First-principles data

scandium copper germanide (ScCuGe) [P-62m, hexagonal]; r²SCAN; rms Fermi velocity: 3.75 10⁵ m/s; maximum-to-minimum plasma frequency ratio: 1.65
cubic perovskite cesium magnesium fluoride; HSE; static εr: 8.1